1. Ba3ScZr2O9 in No. 164, strontium substituting for barium (SrBa) (site 2 of 2), 1/6 substitution: TM (remark: doubtful: it includes the strain energy of another functional's geometry) substitution energy 0.3 eV
2. InGa4AlP6 in C2, Cd substituting for In, 1 in 4: LDA (remark: doubtful: it includes the strain energy of another functional's geometry) substitution energy 1.1 eV
3. Cu6GaO8 in No. 139, nickel substituting for copper (NiCu), 1/12 substitution: r2SCAN substitution energy -0.8 eV
4. Ta2GeO6 in No. 9, selenium substituting for oxygen (SeO) (site 4 of 6), 1/24 substitution: TM (remark: doubtful: it includes the strain energy of another functional's geometry) substitution energy 6.1 eV